1. Mo4S3Se3Te2 (P3m1), ε_biax = +0.8% in the (0001) plane: PET-OMat-S+D3(BJ) (machine-learned potential) strain-induced change in total energy 1.715 meV per atom, average in-plane stress (tensile positive) 1.702 GPa
2. Sn2WMoS8 (Pmm2), -3% biaxial strain in the (100) plane: r²SCAN+rVV10 (remark: doubtful: it includes the strain energy of another functional's geometry) strain-induced change in total energy -3.607 meV per atom
3. B2 ScRu (Pm-3m), -3.6% uniaxial strain along [001], other dimensions held: MACE-MPA-0 (machine-learned potential) strain-induced change in total energy 18.45 meV per atom, uniaxial stress (tension positive) -10.12 GPa
4. BN (boron nitride), two-dimensional crystal, both in-plane lattice constants changed by +2.4%: GFN1-xTB (tight binding) strain-induced change in total energy 33.40 meV per atom, average in-plane stress (tensile positive) 7.746 N/m